Q: What does harmonic transition-state theory on rev-vdW-DF2 give for CHOH* ⟶ HCO* + H* at the Al-terminated (110) facet of γ-phase TiAl (remark: this method missed its lab check on barriers)?
A: The log10 of the forward rate constant in s⁻¹ (200 °C) is 10.1, the log10 of the forward rate constant in s⁻¹ (300 °C) is 10.6, the log10 of the forward rate constant in s⁻¹ (400 °C) is 10.9 and the log10 of the backward rate constant in s⁻¹ (300 °C, per site at unit coverages) is -1.4.

Q: What does r²SCAN+rVV10 give for an N atom (in C12H29HfN3; bonded to 2 C and Hf; N-C 1.38 to 1.46 Å, N-Hf 2.10 Å) of the adsorbed product of the step O-Hf(NEt2)3* + H → O-Hf(NEt2)2(NEtCHMe)* + H2 (earlier: Hf(NEt2)4 binds at O-H and loses NEt2 as HNEt2) on α-cristobalite SiO2(101) with 4.9 single silanols per nm² (coverage 0.61 per nm²) (remark: the product may have lower forms)?
A: The height above the adsorbate-free surface's top heavy atom is 2.3 Å.

Task: estimate the PBEsol result for the polar Pca2₁ phase of HfO2 with 6.25 cat.% Gd and compensating vacancies on 1.56% of O sites ((001) film at 0% biaxial strain, one quasi-random Hf30Gd2O63 cell, single domain, axis 1 the long one and 3 along the polarization as counted from fluorite) (remark: not checked against measurements).
Answer: elastic constant C11 367 GPa, elastic constant C22 376 GPa, elastic constant C33 372 GPa, elastic constant C23 126 GPa, elastic constant C13 116 GPa and elastic constant C12 147 GPa

Task: estimate the rev-vdW-DF2 result for an ordered monolayer of the alcohol C12H26O (R-OH → RO* + H*, R = dodecyl, H* on a surface anion) on bare (001) surface of the monoclinic polymorph of HfO2 (2.53 molecules per nm², 2 per cell) (remark: not checked against measurements; includes a rearrangement of the surface).
Answer: reaction energy per molecule (from the uncoated surface and the gas, negative if favourable) -3.05 eV and reaction energy per area (from the uncoated surface and the gas, negative if favourable) -7.7 eV/nm²

Task: estimate the PBEsol on r²SCAN+rVV10 geometries result for rutile TiO2 with 1 Zr for Ti in 8 formula units ((101) film clamped to the lattice of SnO2, space group P1, the ideal rutile cell's axes) (remark: this method missed its lab check; for one orientation of the dopants).
Answer: optical permittivity along a 6.28, optical permittivity along b 6.26 and optical permittivity along c 7.93

Task: estimate the r²SCAN on r²SCAN+rVV10 geometries result for one triplet O2 molecule in organosilicate glass (SiCOH) with two methyl groups to three Si (modelled as Si27C18O45H54) (at one cell's bottleneck, centred 1.75 Å from the nearest atom of the undisturbed glass, closest contact O to H 2.57 Å) (remark: not checked against measurements; the glass is a bond-switching model; the search can miss sites where the gas takes an electron or reacts; what the saddle joins is unconfirmed; the top is approximate, as no saddle converged).
Answer: barrier to permeation (highest point of the easiest path through the glass, relative to the free gas) 0.11 eV and barrier to diffusion (highest point of the easiest path through the glass, relative to the lowest site) 0.21 eV

Task: estimate the r²SCAN+SOC result for HfMo2 (Fd-3m, No. 227) (remark: not checked against measurements).
Answer: ballistic conductance per area (across the (001) plane) 0.611 ×10¹⁵ S/m², ballistic conductance per area (across the (110) plane) 0.618 ×10¹⁵ S/m², ballistic conductance per area (across the (111) plane) 0.604 ×10¹⁵ S/m² and ballistic conductance per area (mean over all planes) 0.616 ×10¹⁵ S/m²

Task: estimate the ωB97M-V//r²SCAN+rVV10 with a CCSD(T) cluster correction result for the reaction SiHCl3(g) + H* → SiHCl2* + HCl(g) (exchange with a surface group; the two bonds swap partners) at a surface Ge atom next to Si on H-terminated Si(001)-(2×1) (2.36 nm² cell) (remark: not checked against measurements).
Answer: activation barrier (from the adsorbed state) 2.00 eV, transition-state energy (relative to the separated reactants) 1.67 eV, reverse barrier (from the adsorbed products) 1.47 eV and overall barrier (largest rise from any state to a later one, desorption included) 2.00 eV

Task: estimate the r2SCAN result for GaN (wurtzite), Be content 4.17% and Sn content 4.17% of cation sites (stress-free, one quasi-random Ga44Be2Sn2N48 cell, single domain) (remark: not checked against measurements).
Answer: elastic constant C11 355 GPa, elastic constant C12 129 GPa, elastic constant C13 94 GPa, elastic constant C33 390 GPa and elastic constant C44 96 GPa

Task: estimate the r²SCAN-D4/SMD//B3LYP-D4 result for the aqueous cleavage of the Si-N bond of SiH(OH)2-NHSiH3 (a cluster model of silicon nitride) by water (helped by H3PO4) (3 further explicit waters, etchant at 1 mol/L, associative path) (remark: this method missed its lab check; in ωB97M-V/SMD it lies below a neighboring minimum, so is no barrier from that side).
Answer: Gibbs energy of the second transition state relative to the separated reactants (H transfer, 25 °C) 3.7 kJ/mol

Q: What does r2SCAN give for a Ga atom (bonded to 4 O; 3.00 Å from the defect) at an O vacancy holding one H (charge -1; as H on metal; the missing O was bonded to 3 In and 1 Ga; nearest metals In at 1.8 Å, In at 2.4 Å, Ga at 2.6 Å, In at 3.5 Å and In at 3.6 Å) in amorphous In-Ga-Zn oxide (In:Ga:Zn = 2:1:1) (remark: not checked against measurements; a learned potential made the glass; it may ionize in a larger cell; metals trap two of the electrons, and in HSE06 such forms are almost never as stable as charge +1; includes a lasting rearrangement of the glass; without the cell's charged background, about 0.2 eV higher per unit of positive charge; with the core hole its sign may differ)?
A: The initial-state Ga 1s binding-energy shift (relative to its element's mean in the defect-free film) is 0.34 eV and the initial-state Ga 1s binding-energy shift (relative to the same atom without the defect) is 0.10 eV.

Task: estimate the RPBE//r²SCAN+rVV10 result for the reaction N-SiH2(NEt2)* + H → N-SiH2* + HNEt2 (ligand's removal by a hydrogen atom; following N-H* + SiH2(NEt2)2 → N-SiH2(NEt2)* + HNEt2; the grafted Si is bonded to one NH of the surface) on beta-Si3N4 (0001) surface, 6.0 NH2/nm² + 6.0 NH/nm² (1.50 nm² cell) (remark: not checked against measurements; the saddle covers only part of the step).
Answer: activation barrier (from the adsorbed state) 0.45 eV, transition-state energy (relative to the separated reactants) 0.53 eV and reverse barrier (from the adsorbed products) 0.12 eV

Task: estimate the PBE0-D3(BJ) result for gaseous AuMe(C2H4).
Answer: shortest Au-C distance (centre to ligand) 2.039 Å, longest Au-C distance (centre to ligand) 2.221 Å, intrinsic atomic orbital charge on the central Au 0.43 e and Bader charge on the central Au 0.13 e

Q: What does r2SCAN give for interstitial H near the interface of pseudomorphic Si0.5Ge0.5 on Si(001) (4.1 Å into the Si from interface 1, bonded to 2 Si at charge +1, bonded to 1 Si at charge -1) (remark: one site in one model; shallow levels aren't counted)?
A: The stable charge with the Fermi level at the VBM of Si0.5Ge0.5 is 1 e and the stable charge with the Fermi level at the CBM of Si0.5Ge0.5 is -1 e.

Q: What does B2GP-PLYP-D3(BJ)//ωB97X-D3(BJ) give for the gas-phase ion-pair formation e⁻ + Ru(EtCp)(CO) → Ru(EtCp)⁻ + CO⁺ + e⁻ (remark: not checked against measurements; a ground state's spin is unsure)?
A: The thermochemical threshold energy at 0 K is 16.07 eV.

Q: What does ωB97M-V//ωB97X-D3(BJ) give for gaseous SnCl2(NHMe) (name: dichloro(methylamido)tin) (remark: not checked against measurements)?
A: The adiabatic ionization energy is 7.86 eV.

Q: What does HISS give for an interstitial O2 molecule in amorphous In-Ga-Zn oxide (In:Ga:Zn = 1:4:1) (at a site beside a void where it rests at charge 0 as a triplet O2 molecule, with O bonded to Zn at 2.37 Å, and O bonded to Zn at 2.50 Å) (remark: a learned potential made the glass; not checked against measurements, and a related check on crystals missed; one site in one model)?
A: The transition level below conduction band (0/-2) is 1.05 eV, the transition level below conduction band (0/-1) is 1.42 eV and the transition level below conduction band (-1/-2) is 0.68 eV.

Q: What does rev-vdW-DF2 on r²SCAN+rVV10 geometries give for Ca (single atom) / free-standing pristine 1L 1T-PtS2 (remark: the same calculation in r2SCAN+rVV10 missed its lab check)?
A: The binding energy (at its deepest site, against the free atom, positive if bound) is 2.81 eV and the energy relative to the free atom (at the transition state for passing through) is 0.27 eV.

Q: What does RPBE give for RuAl (Pm-3m) (in tension along [111], other stresses relaxed) (remark: past the first instability in r2SCAN)?
A: The true tensile stress (at 30% tensile strain) is 20.4 GPa.

Task: estimate the optB86b-vdW result for the ZrS2 (top)/GaSe (bottom) bilayer with antiparallel orientation and AbbA BaC stacking (sites lettered from the bottom, anions in capitals, strained to a common lattice) (remark: not checked against measurements).
Answer: valence band maximum relative to the vacuum above -6.019 eV and conduction band minimum relative to the vacuum above -5.386 eV

Task: estimate the HSE06 on r²SCAN geometries result for an O atom (bonded to 4 In; 4.00 Å from the defect) at interstitial H (charge -1; as a hydroxyl; nearest metals In at 2.6 Å, Zn at 2.7 Å, In at 2.7 Å, In at 2.7 Å and Zn at 2.8 Å) in amorphous In-Zn oxide (In:Zn = 2:1) (remark: such values missed their lab check; a learned potential made the glass; it may ionize in a larger cell; metals trap two of the electrons, and in HSE06 such forms are almost never as stable as charge +1).
Answer: quadrupole coupling C_Q of ¹⁷O -2.47 MHz

Q: What does r²SCAN-D4//ωB97X-D3(BJ) give for the gas-phase ion-pair formation e⁻ + AsH2(OSiMe3) → AsH2⁻ + OSiMe3⁺ (rearranged) + e⁻ (remark: not checked against measurements)?
A: The thermochemical threshold energy at 0 K is 8.18 eV.

Q: What does HSE06 give for a tin-on-indium substitution (Sn_In) in InGaZnO4 (P2/m, No. 10) (with its cations ordered, in its lowest form at each charge) (remark: not checked against measurements)?
A: The change in formation energy at a hydrostatic volume change of -1.5% (charge +1, Fermi level at the valence band top) is 9 meV, the change in formation energy at a hydrostatic volume change of +1.5% (charge +1, Fermi level at the valence band top) is -9 meV, the change in formation energy at -2% biaxial strain in the (001) plane (charge +1, Fermi level at the valence band top) is -214 meV, the change in formation energy at +2% biaxial strain in the (001) plane (charge +1, Fermi level at the valence band top) is 238 meV, the change in formation energy at -1% strain under uniaxial stress along [100] (charge +1, Fermi level at the valence band top) is -28 meV and the change in formation energy at +1% strain under uniaxial stress along [100] (charge +1, Fermi level at the valence band top) is 30 meV.

Q: What does harmonic transition-state theory on r²SCAN+rVV10//rev-vdW-DF2 give for the reaction AlH2(acac)* → AlH(acac)* + H* on Ru(0001) (acac: acetylacetonate) (remark: the same calculation in rev-vdW-DF2 missed its lab check on barriers)?
A: The log10 of the forward rate constant in s⁻¹ (200 °C) is 12.8, the log10 of the forward rate constant in s⁻¹ (300 °C) is 12.9, the log10 of the forward rate constant in s⁻¹ (400 °C) is 13.0, the log10 of the backward rate constant in s⁻¹ (300 °C, per site at unit coverages) is 13.1 and the log10 of the reaction probability per collision from the gas (300 °C) is 0.0.